Simulation summary

rev-vdW-DF2 predicts that HCl adsorbed on Ru/Si-terminated CsCl-type RuSi(110) precovered with 7.2 Cl per nm² (0.97 nm² surface supercell) (remark: an adsorbed state may be short-lived) has a Cl-H bond length within the adsorbate of 1.33 Å.